DFT results

r2SCAN gives C substituting for N (next to 6 Mo) in TiMoAlN [P-3m1] (1 in 8) a length of lattice vector a of 2.938 Å, a unit-cell parameter c of 13.82 Å, an average distance from the impurity site to the 6 nearest atoms of 2.122 Å and a ΔV/V (per-atom volumes) of 0.600 %.
PBEsol gives the (112̄0) facet of Ca-In compound CaIn₂ [P6₃/mmc] (9.7 Å thin film) a surface energy σ of 0.88 J/m².
PBEsol gives the (100) facet of RbK₂NbO₄ (rubidium potassium niobium oxide) [I4̄2m] (14.8 Å thin film) an electron affinity χ of 2.19 eV.
PET-OMat-S (machine-learned potential) predicts that a neutral Au-on-Pt antisite in Ba6Pt2Au [P-31m] (27-atom cell, from the pure elements) has an E_form of 0.31 eV.
PBEsol+DMFT predicts that CaCu₂O₃ (calcium copper oxide) [Pmmn] has a calculated band gap of 1.97 eV.
SevenNet-0 (machine-learned potential) gives a neutral P vacancy (site 2 of 2) in Al6P2As3Sb [Pmm2] (24-atom cell, from the pure elements) an E_form of 3.59 eV.
r2SCAN predicts that the V-Cr-Pd compound V₂CrPd [Ama2] (remark: doubtful) has a bulk elastic modulus of 160 GPa.
PBEsol predicts that the (100) facet of ScRhSi₃ (scandium rhodium silicide) [Cmmm] (7.8 Å thin film) has a workfunction of 4.64 eV.
r2SCAN+SOC gives substitutional iridium on the rhodium site in SrRhPF [P4/nmm] (substitution level 1/8) a density of states N(E) averaged over approximately EF ± 0.4 eV of 0.426 states/eV per atom.
r2SCAN gives the (110) facet of Sr₂OsH₆ (strontium osmium hydride) [Fm3̄m] (8.0 Å thin film) an electron affinity χ of 1.94 eV.
r2SCAN gives substitutional magnesium on the indium site in Sr-Au-In-Sn compound Sr₂Au₄InSn₃ [P4̄m2] (substitution level 1/4) a density of states N(E) averaged over approximately EF ± 0.4 eV of 0.371 states/eV per atom.
TASK gives a (110) film of TiAu2Al (about 9 Å thick, with Tl for the outermost Al) a density of states N(E) averaged over approximately EF ± 0.2 eV of 0.601 states/eV per atom.
LAK predicts that the (110) facet of aluminum niobate [C2/c] (8.6 Å thin film) (remark: doubtful: it includes the strain energy of another functional's geometry) has a surface energy σ of 1.56 J/m².
PBEsol+DMFT predicts that TiMn₂O₆ (titanium manganese oxide) [P3̄1m] (remark: not the ground state) has a long-time d-shell moment in the paramagnet (maximum over sites) of 2.891 Bohr magnetons and a largest instantaneous d-shell magnetic moment of 3.103 Bohr magnetons.
r2SCAN predicts that the Zr-Co-Zn compound Zr₃Co₂Zn [P4/mmm] has a density of states N(E) averaged over approximately EF ± 0.4 eV of 0.901 states/eV per atom.
HSE12s gives the (112̄0) facet of SrMgZn₂Ge₂ (strontium magnesium zinc germanide) [P3̄m1] (6.4 Å thin film) a density of states N(E) averaged over approximately EF ± 0.2 eV of 0.398 states/eV per atom.